Formula  Symmetry  Case  Theory  Remark  Result
amorphous SiO$_{2}$ surface with 4.1 OH groups per nm²  -  band of the Mo-Cl stretch of Cl bonded to Mo (mixed with the skeletal bend at Mo bonded to three Cl and two O; one mode per cell) at the reacting site after the step O-H* + O-MoCl4* → (O)2MoCl3* + HCl (earlier: MoCl5 binds at O-H and loses Cl as HCl), in-plane cell area of 1.5 nm²  r2SCAN+rVV10  such values missed their lab check in r2SCAN+rVV10; one small patch, and a learned potential made the glass; the product may have lower forms; less sure, as it couples to atoms that were held  wave number (harmonic) 420 cm⁻¹; harmonic wavenumber with deuterium substituted for hydrogen 419 cm⁻¹
amorphous InGaZnO$_{4}$ with a low mass density of 5.24 g cm⁻³  -  Ga atom (bonded to 3 O and 1 H; to 4 O without the defect; 1.90 Å from the defect) at an O vacancy holding two H (charge +2; as one H on metal and a hydroxyl; the missing O was bonded to 2 Ga and 1 Zn; nearest metals Ga at 1.7 Å, Ga at 1.9 Å, In at 4.0 Å, Ga at 4.0 Å and Zn at 4.2 Å)  HSE06 on r2SCAN geometries  such values missed their lab check; a learned potential made the glass  ⁷¹Ga quadrupolar coupling constant C_Q 41.1 MHz
diamond cubic Si  Fd-3m  Pd on Si's site, charge +1, spin 1/2, about C3v symmetry, nucleus: Si with 4 Si at 2.35 to 2.36 Å, 5.85 Å from the atom with the most spin, mean of 3 alike  r2SCAN on HSE06 geometries  the isotropic part lacks core polarization  ²⁹Si isotropic hyperfine coupling constant -8.31 MHz; anisotropic part b of the silicon-29 hyperfine interaction (where A∥ = a + 2b) -1.66 MHz